Simulation summary

orthorhombic CPTi3 [Cmcm] | r2SCAN meta-GGA | 3d orbital population per Ti atom (occupied states): 2.9 | band center ε_3d − E_F of occupied Ti states: -2.20 eV | 2p orbital population per C atom (occupied states): 3.4 | band center ε_2p − E_F of occupied C states: -3.41 eV | 3p orbital population per P atom (occupied states): 3.9 | band center ε_3p − E_F of occupied P states: -4.15 eV
hexagonal lanthanum cobalt germanide La2CoGe3 [P6/mmm] | r2SCAN meta-GGA | 5d orbital population per La atom (occupied states): 2.1 | band center ε_5d − E_F of occupied La states: -2.35 eV | 4f orbital population per La atom (occupied states): 0.2 | band center ε_4f − E_F of occupied La states: -1.62 eV | 3d orbital population per Co atom (occupied states): 7.9 | band center ε_3d − E_F of occupied Co states: -1.85 eV
cubic MgPo2 [Pa-3] | r²SCAN+rVV10 | 6p orbital population per Po atom (occupied states): 4.6 | Po 6p-band center vs. VBM (occupied states): -2.36 eV
Ba2Au2Ga [C2/m] | r2SCAN meta-GGA | 5p orbital population per Ba atom (occupied states): 6.0 | band center ε_5p − E_F of occupied Ba states: -14.03 eV | 5d orbital population per Au atom (occupied states): 9.8 | band center ε_5d − E_F of occupied Au states: -4.56 eV | 4s orbital population per Ga atom (occupied states): 1.6 | band center ε_4s − E_F of occupied Ga states: -6.00 eV